Simulation summary

r2SCAN+rVV10 gives NpSe4Br6 (space group P-1) an average atomic basin volume of neptunium from Bader analysis of 19.5 Å3, an average atomic basin volume of selenium from Bader analysis of 26.6 Å3 and an average atomic basin volume of bromine from Bader analysis of 37.3 Å3.
r2SCAN+rVV10 predicts that tetragonal Ba5Sb3F (space group I4/mcm, no. 140) has a volume per atom of 37.8 Å3/atom.